In2Si2O7 in C2/m, (110) surface, 15.7 Å film | HSE06@PBE | E_vac − E_CBM: 4.73 eV
monoclinic ZrO2 in P21/c, (010) surface, 10.4 Å film | GGA-PBEsol | E_vac − E_CBM: 1.51 eV [lab value: ZrO2 (phase not stated): electron affinity = 2.5 eV]
3R-MoSSe, two-dimensional (2D) nanosheet, 1L | PBE+D2 (remark: doubtful) | E_vac − E_CBM: 4.32 eV
wurtzite SeZn, (10-10)-oriented surface, slab thickness = 10.5 Å | HSE06@PBE | E_vac − E_CBM: 3.65 eV [lab value: SeZn (cubic, F-43m): electron affinity = 4.09 eV]
Al2As3Ga in Imm2, (100)-oriented surface, slab thickness = 12.1 Å | GGA-PBE | E_vac − E_CBM: 4.14 eV
InN3ScY in P3m1, (11-20)-oriented surface, slab thickness = 8.3 Å | GGA-PBEsol | E_vac − E_CBM: 2.81 eV
BaF2I2Sr in R-3m, (11-20)-oriented surface, slab thickness = 8.5 Å | GGA-PBE | E_vac − E_CBM: 2.26 eV
InO3Sc in R3c, (11-20)-oriented surface, slab thickness = 10.8 Å | GGA-PBE | E_vac − E_CBM: 4.55 eV
Si in C2/m, (001)-oriented surface, 17.3 Å layer with hydrogen surface passivation | vdW-DF-C09 | E_vac − E_CBM: 4.18 eV
PbSSeSn in R3m, (11-20)-oriented surface, slab thickness = 4.3 Å | GGA-PBE | E_vac − E_CBM: 3.32 eV
GeSi3Sn2 in Imm2, (100)-oriented surface, 6.2 Å layer with hydrogen surface passivation | HSE06 hybrid DFT | E_vac − E_CBM: 3.38 eV
AlGaIn2O6 in R-3, (11-20)-oriented surface, slab thickness = 7.9 Å | HSE06@PBE | E_vac − E_CBM: 4.84 eV
ordered Ge0.5Si0.5O2 in I41md, (110)-oriented surface, slab thickness = 4.4 Å | HSE06@PBE | E_vac − E_CBM: 5.23 eV
CaMg2I6 in C2/m, sheet, 1 layer | PBE+D3(BJ) | E_vac − E_CBM: 2.75 eV
SnSi2Ge3 in P3m1, (11-20) surface, 6.1 Å film, hydrogen-capped | r2SCAN meta-GGA | E_vac − E_CBM: 3.13 eV
S3Sb2 in Pnma, two-dimensional (2D) nanosheet, 1L | r2SCAN meta-GGA | E_vac − E_CBM: 4.14 eV
Pt2Se3Te3Zr in Cm, two-dimensional (2D) nanosheet, 2-layer stack | rev-vdW-DF2 (remark: doubtful) | E_vac − E_CBM: 4.64 eV
3R-MoSe2 in R3m, two-dimensional (2D) nanosheet, 1L | DFT-LDA | E_vac − E_CBM: 4.00 eV
HfSe4Sn in C2/m, two-dimensional (2D) nanosheet, 2-layer stack | HSE06@PBE | E_vac − E_CBM: 4.96 eV
ordered HfSe0.25S1.75, two-dimensional (2D) nanosheet | TPSS | E_vac − E_CBM: 5.17 eV
S2Zr in P21/c, (001)-oriented surface, slab thickness = 12.4 Å | GGA-PBE | E_vac − E_CBM: 4.31 eV
molybdomenite (O3PbSe), two-dimensional (2D) nanosheet, 1L | rVV10 | E_vac − E_CBM: 2.58 eV
alpha-Ga2O3 in R-3c, (0001) surface, 6.8 Å film | HSE06@PBE | E_vac − E_CBM: 3.88 eV [lab value: Ga2O3 (C2/m): electron affinity = 4 eV]
AlAs3Ga2 in Imm2, (010)-oriented surface, slab thickness = 12.1 Å | r2SCAN meta-GGA | E_vac − E_CBM: 4.13 eV
AlHOS, two-dimensional (2D) nanosheet | GGA-PBEsol | E_vac − E_CBM: 2.33 eV
BiSbTe3 in R3m, two-dimensional (2D) nanosheet, 3-layer stack | PBE+D3(BJ) (remark: doubtful) | E_vac − E_CBM: 4.45 eV
C2Si in P-3m1, (11-20)-oriented surface, slab thickness = 4.4 Å | r2SCAN meta-GGA | E_vac − E_CBM: 4.58 eV
Si2GeSn in P3m1, (11-20) surface, 8.2 Å film, hydrogen-capped | GGA-PBE | E_vac − E_CBM: 3.39 eV
ordered WSe0.5Te1.5 in C2/m, two-dimensional (2D) nanosheet, 2-layer stack | rev-vdW-DF2 | E_vac − E_CBM: 4.04 eV
InGaAlN3 in P3m1, (11-20) surface, 6.5 Å film | vdW-DF2 | E_vac − E_CBM: 4.52 eV
CaCuP in P63/mmc, (11-20)-oriented surface, slab thickness = 4.0 Å | GGA-PBE | E_vac − E_CBM: 2.89 eV
SSeW in Cm, two-dimensional (2D) nanosheet, 2-layer stack | HSE06@PBE (remark: doubtful) | E_vac − E_CBM: 3.49 eV